Computed values

Rh-Ag-Ga compound Rh₂AgGa₂ (P4/mbm); HSEsol; density of states within about 0.4 eV of the Fermi level: 0.302 states/eV per atom
Ag2 Ge1 Te3 (010) (Cc), 6.7 Å film; r2SCAN; electron affinity: 4.9 eV